Calculated properties

formula, space group, system, method, remark, result
wurtzite aluminum nitride, -, "defect pair of calcium at the aluminum position and boron at the aluminum position (Ca_{Al}–B_{Al}), charge 0, spin 1/2, about Cs symmetry, nucleus: Ca with 4 N at 2.19 to 2.26 Å, part of the defect, 3.0 Å from the atom with the most spin", HSE06, the isotropic part lacks core polarization, principal ⁴³Ca hyperfine value (smallest in size) 0.04 MHz; principal ⁴³Ca hyperfine value (middle in size) 0.74 MHz; principal ⁴³Ca hyperfine value (largest in size) 0.80 MHz
bare Al(111), -, "ordered monolayer of the alcohol C18H38O (R-OH → RO* + ½ H2, R = octadecyl), 3.63 molecules per nm², 1 per cell", rev-vdW-DF2, not checked against measurements; a thicker slab binds a little more weakly, "reaction energy per molecule (from the uncoated surface and the gas, negative if favourable) -2.62 eV; reaction energy per area (from the uncoated surface and the gas, negative if favourable) -9.5 eV/nm²"
4H-silicon carbide, "P6₃mc, no. 186", "defect pair of magnesium at the silicon position and aluminum at the silicon position (Mg_{Si}–Al_{Si}), polytype: 4H, defect charge: 0, total spin: 3/2, sites: hexagonal Si and quasi-cubic Si, approx. defect point group: Cs", DD-PBE0 on HSE06 geometries, -, net spin on all the Al atoms 0.01 electrons; net spin on all the C atoms 2.73 electrons; net spin on all the Mg atoms 0.15 electrons; net spin on all the Si atoms 0.11 electrons
tungsten carbide (WC), "P6̄m2, no. 187", "bromine in an interstitial position (Brᵢ), alternative low-energy site, Br kicks out a host C atom and occupies its site, coordinated by 6 W and 9 C, 0.07 Å from the nearest ideal C position, with host C displaced off-lattice", RPBE on rescaled r2SCAN geometries, "not checked against measurements; the small cell strains the interstitial, raising its energy", "relative energy (above r2SCAN's most stable site, which has Br next to 6 W and 9 C, host C displaced off the lattice sites; without zero-point energy) 0.13 eV"
single Br atom on freestanding graphene with a pore formed by removing one C₆ ring and replacing the 6 edge atoms with O, -, -, rev-vdW-DF2 on r2SCAN+rVV10 geometries, "r2SCAN+rVV10 missed the one such barrier measured; partly strain, at r2SCAN+rVV10's lattice constant", energy relative to an adatom on the pristine sheet (at the transition state for passing through) 1.25 eV
gas-phase dissociative ionization e⁻ + GeCl2(PMe3) → GeCl(PMe3) + Cl⁺ + 2 e⁻, -, -, CCSD(T)//ωB97X-D3(BJ), not checked against measurements, thermochemical threshold energy at 0 K 16.85 eV
rock salt Al0.75Sc0.25N with Ca on 8.33% of the cation sites and Hf on 8.33% of the cation sites, -, "stress-free, one quasi-random Al28Sc12Hf4Ca4N48 cell", r2SCAN+rVV10, -, volume per cation site 19.86 Å³
o-phase Hf₀.₅Zr₀.₅O₂ with W(001) top and bottom electrodes and 6.0 added O per nm², -, O atom (bonded to 1 Hf at 2.05 Å and 2 W at 2.07 to 2.14 Å; 0.1 Å from the defect's centre; 1.4 Å outside the electrode's outer plane that the polarization points away from) at an O vacancy (1.4 Å outside the electrode's outer plane that the polarization points away from) in a stack, LAK ΔSCF on r2SCAN geometries, "atoms' shifts narrowly missed their lab check; one small model of the interface; the stack has a lower, rebuilt form; atoms move off their sites; the defect has rebonded away from its first site", core-level O 1s binding-energy shift (relative to the same atom without the defect) 0.56 eV
"Ge–Ge bond-breaking reaction of NH₄⁺/HF₂⁻ with GeH(OH)₂-GeH₃, a cluster model for germanium, in water", -, "associative mechanism, 3 additional explicit waters, preformed etchant complex at 1 mol/L", ωB97M-V/SMD//B3LYP-D4, this method missed its lab check, electronic energy of the product complex relative to the separated reactants -71.6 kJ/mol
CH₃CNC(CH₂)CH₂* → CH₃CNC(CH)CH₂* + H* on Al/Cu-terminated θ-CuAl₂(101), -, -, rev-vdW-DF2, not checked against measurements, reaction energy (each species adsorbed separately) 0.61 eV
the reaction RuOF4* → RuF4* + O* on Ru(0001) precovered with 9.8 O per nm², -, 1.02 nm² cell, r2SCAN+rVV10//rev-vdW-DF2, the same calculation in rev-vdW-DF2 missed its lab check on clean surfaces' barriers, "energy of the transition state relative to the gas-phase reactant -2.29 eV; energy of the transition state less that on the clean surface, both relative to the gas 3.09 eV"
rutile titanium dioxide, "P4₂/mnm, no. 136", "titanium vacancy defect (Vac_{Ti}), net magnetization 1 μB (q = -3), 0 μB (q = -4)", HSE06, "one charge is never the lowest (negative U); an unsure charge correction; depends on the cell's size; such barriers missed their lab check, and real ones can be far lower", classical capture barrier from the configuration-coordinate curves (electron capture at charge -3) 0.43 eV
a Ga vacancy near the interface of Al2SiO5 on GaN(0001), -, "4.1 Å into the GaN from interface 2, the N face, (000-1), of GaN against Al2SiO5, at a site bonded to 4 N", HSE06, one site in one model; a metastable level; the defect moves or rebonds away from this site; not converged with the cell's size; this method missed its lab check, transition level above valence band of GaN (+3/+1) 1.20 eV; transition level above valence band of GaN (+2/+1) 1.35 eV; transition level below conduction band of GaN (+2/+1) 1.86 eV; transition level above valence band of amorphous Al2SiO5 (+2/+1) 2.30 eV; transition level below conduction band of amorphous Al2SiO5 (+2/+1) 3.41 eV
amorphous gallium-zinc oxide (1:2 Ga:Zn), -, "Ga atom (neighbours O at 1.77, 1.78 and 1.80 Å; nearest metal Zn at 3.19 Å; 2.34 Å from the defect) at an O vacancy (charge +1; the missing O was bonded to 3 Ga and 1 Zn; nearest metals Ga at 1.7 Å, Ga at 1.9 Å, Ga at 2.3 Å, Zn at 2.4 Å and Ga at 3.1 Å)", HSE06 on r2SCAN geometries, not checked against measurements; a learned potential made the glass; this method's Ga and In couplings were 30 to 70% too small in two measured radicals; the isotropic part lacks core polarization; this form is never the stable one in HSE06, isotropic ⁶⁹Ga hyperfine coupling -12.3 MHz; principal ⁶⁹Ga hyperfine value (smallest in size) -7.1 MHz; principal ⁶⁹Ga hyperfine value (middle in size) -14.5 MHz; principal ⁶⁹Ga hyperfine value (largest in size) -15.4 MHz
niobium trialuminide (NbAl₃), "I4/mmm, no. 139", "solute Be atoms, chemical potentials bounded by the elemental phases or spontaneous vacancy formation, competing compounds not considered", optB86b-vdW on r2SCAN geometries, the same calculation in r2SCAN missed its lab check, "equilibrium activation energy of diffusion by Al vacancies, from its most stable site (Nb-rich) 2.83 eV; equilibrium activation energy of diffusion by Al vacancies, from its most stable site (Al-rich) 3.39 eV"
a shorted capacitor of tetragonal (P4mm) BaTiO3 (001) on SrO-ended SrRuO3(001) and under Pt(001), -, "17 cation planes thick, ending in TiO2, cubic perovskite SrRuO3 and fcc Pt strained to fit the film, abrupt single-domain model, polarized away from the top interface, reached by spontaneous reversal from the opposite polarity", LDA on r2SCAN+rVV10 geometries, "not checked against measurements; sensitive to spin; a band edge is near the Fermi level in r2SCAN+rVV10, so carriers may spill into the film", out-of-plane electric field in the film (negative if it opposes the polarization) -0.8 MV/cm
hexagonal lanthanum oxide, "P3̄m1, no. 164", "defect pair of an oxygen vacancy defect and zirconium at the lanthanum position (Vac_{O}–Zr_{La}), charge -2, spin 3/2, on the O site with 4 La at a mean 2.39 Å, about C3v symmetry, nucleus: Zr with 3 O at 2.06 Å, part of the defect, 3.42 Å from the atom with the most spin", HSE06, -, net spin on the atom (in its Voronoi cell) 0.328 electrons; net s spin on the atom (in its PAW sphere) -0.005 electrons; net p spin on the atom (in its PAW sphere) 0.005 electrons; net d spin on the atom (in its PAW sphere) 0.148 electrons; net f spin on the atom (in its PAW sphere) 0.001 electrons
amorphous indium-zinc oxide (1:1 In:Zn), -, "In atom (bonded to 6 O at 2.14 to 2.29 Å), no defects, quench #6", r2SCAN with semicore states, "such values missed their lab check, which had only other elements; a learned potential made the glass", quadrupole coupling C_Q of ¹¹⁵In -79 MHz
gas-phase dissociation Sn(OH)(iPr-amd) → Sn(OH) + iPr-amd, -, "iPr-amd: N,N'-diisopropylacetamidinato", B2GP-PLYP-D3(BJ)//ωB97X-D3(BJ), not checked against measurements, bond dissociation energy at 0 K 3.78 eV
"aminated m-HfO₂(001) (3.8 μ-NH₂ nm⁻², 3.8 μ-OH nm⁻²)", -, "surface Hf atom (bonded to 5 O and N, and to O of the adsorbate; 1.2 Å below the adsorbate-free surface's top heavy atom) beside intact adsorbed MeOH, surface concentration Γ = 0.95 nm⁻²", HSE06 ΔSCF on r2SCAN+rVV10 geometries, "its lab check passed, but had no case like this; the surface is metastable, as it has a lower form; less sure for a transition metal in a compound", core-level Hf 4f7/2 binding-energy shift (relative to the substrate's own line) -0.14 eV
niobium diboride (NbB₂), "P6/mmm, no. 191", "lanthanum diffusion by exchange with a vacancy, substitutional on the Nb site, paired with V_Nb", r2SCAN, not checked against measurements; the ideal crystal is unstable in this method, solute-vacancy binding energy (positive if they attract) 0.03 eV
hcp Zr (112̄8)[11̄00] symmetric tilt boundary, -, -, LAK + Landauer transport, the same calculation in r2SCAN missed its lab check; may include another fault beside the boundary; may depend on the cell's size, specific resistance 3.20 fΩ m²; mean electron reflection probability 63.9 %; Landauer conductance per area 0.1997 ×10¹⁵ S/m²
interstitial-type O defect near the boundary of non-crystalline HfO₂ on non-crystalline InGaZn₄O₇, -, "host a-HfO₂, depth from interface 2: 0.1 Å, bonded neighbors: 1 O at q = +2, 2 Hf and 1 In at q = -2", HISS, one site in one model; the defect moves or rebonds away from this site; not converged with the cell's size; the same calculation in HSE06 missed its lab check, transition level above valence band of amorphous InGaZn4O7 (0/-2) 2.26 eV
"near-interface Si vacancy, HfO₂/SiO₂ on (001) Si", -, "site coordinated to 4 Si in the Si layer, 4.4 Å below its upper (001) interface with SiO₂ (interface 1)", HSE06, one site in one model; a nearby site is lower; a lower state of another sort isn't counted; a broken-symmetry spin state; this method missed its lab check, effective correlation energy U (charge 0) 0.50 eV